In<sub>2</sub>V<sub>2</sub>O<sub>7</sub> in C2/m by PBEsol => shortest distance between two atoms 1.751 Å
bismuth orthotantalate (BiTaO<sub>4</sub>) in Cm by HSE06 => shortest distance between two atoms 1.836 Å
Bi3AsS3 in P21/m by HSE06 => shortest distance between two atoms 2.542 Å
ZrTi<sub>2</sub>Nb<sub>6</sub> in C2/m by r2SCAN => shortest distance between two atoms 2.763 Å
Sr<sub>2</sub>GeNAs in P2<sub>1</sub>/m by HSE06 => shortest distance between two atoms 1.848 Å
Zr<sub>6</sub>C<sub>3</sub>O<sub>2</sub> in C2/m by r2SCAN => shortest distance between two atoms 2.240 Å
RbCo<sub>3</sub>O<sub>6</sub> in C2/m by PBEsol => shortest distance between two atoms 1.865 Å
K<sub>2</sub>VBr<sub>6</sub> in C2/m by HSE06 => shortest distance between two atoms 2.432 Å